Calculated properties

Q: What does HSE06 on r2SCAN geometries give for an In atom (bonded to 5 O; 2.97 Å from the defect) at interstitial H (charge +1; as a hydroxyl; nearest metals Zn at 2.4 Å, Zn at 2.5 Å, In at 2.6 Å, Ga at 2.9 Å and In at 3.0 Å) in amorphous InGaZnO4 (cooled at 3 K/ps) (remark: such values missed their lab check, which had only other elements; a learned potential made the glass; includes a lasting rearrangement of the glass)?
A: The C_Q(¹¹⁵In) is 210 MHz.